compound; symmetry; theory; result
spinel CdCr2Se4; Fd-3m; r2SCAN; "average Bader volume per Cd atom 21.8 Å3; average Bader volume per Cr atom 11.0 Å3; average Bader volume per Se atom 28.6 Å3"
Sc6Ni5Sn; Cmmm; r2SCAN; "plasma energy ħω_p 4.27 eV; Fermi velocity vF (rms) 4.12 ×10⁵ m/s; ρλ 11.8 ×10⁻¹⁶ Ω m²; minimum plasma frequency 3.99 eV; ħω_p (max) 4.74 eV; product of bulk resistivity and mean free path (ρ0λ) along the optimal axis 10.1 ×10⁻¹⁶ Ω m²"
YScNi2; P4/mmm; r2SCAN; "average QTAIM charge of Y 1.47 e; average QTAIM charge of Sc 1.48 e; average QTAIM charge of Ni -1.48 e"
Na2AgInF6; R3; r2SCAN; "E above hull 22 meV/atom; atomisation energy per atom 3.83 eV atom⁻¹; theoretical density 4.37 g/cc"
SrCaPtZn; Amm2; r2SCAN; total DOS at the Fermi energy calculated with SOC 0.56 per eV per atom
La3YBi5; P6_3/mcm; r²SCAN+rVV10; "absorption cross section per unit volume of a small sphere in water from 400 to 700 nm 13 μm²/μm³; absorption cross section per unit volume of a small sphere in water from 700 to 1350 nm 5.1 μm²/μm³"
Eu2RhH7; C2/c; r2SCAN; "plasma energy ħω_p 0.23 eV; Fermi velocity vF (rms) 0.64 ×10⁵ m/s; ρλ 779 ×10⁻¹⁶ Ω m²; minimum plasma frequency 0.15 eV; ħω_p (max) 0.29 eV; product of bulk resistivity and mean free path (ρ0λ) along the optimal axis 530 ×10⁻¹⁶ Ω m²"
Y6NpO12; R-3; r²SCAN+U; "O 2p orbital occupancy per atom 4.8; band center ε_2p − E_VBM of occupied O states -1.71 eV"
MgCoRh2N; P4/mmm; r2SCAN; "absorptive part of the interband relative permittivity at 3 eV 8.5; absorptive part of the interband relative permittivity at 5 eV 6.5"
Ca3NbAs3O; Pnma; r2SCAN; me* 0.98 m0
Ti4Cr3Mn5; Amm2; r2SCAN; magnetization M 0.00 Bohr magnetons per atom
C5H9NO3S; P2_12_12_1; r²SCAN+rVV10; "average QTAIM charge of C 0.69 e; average QTAIM charge of H 0.18 e; average QTAIM charge of O -1.25 e; average QTAIM charge of N -1.30 e; average QTAIM charge of S -0.02 e"